DFT results

[PBE] CaYAu₂ (Fm3̄m, No. 225): total magnetic moment per atom = 0.0 μB/atom
[HSE06] CuAsTe2 (R3m): total magnetic moment per atom = 0.0 μB/atom
[r2SCAN+rVV10] NaSr₂IO₆ (R3̄, No. 148): volume = 13 Å^3/atom
[HSE06] SbOBr (Ama2, No. 40): theoretical band gap Eg = 2.8 eV